[optB88-vdW] ordered SrHf0.5Zr0.5O3 (C2/m) (remark: doubtful: it includes the strain energy of another functional's geometry): total energy with respect to the Pmna structure = -0.490 meV/atom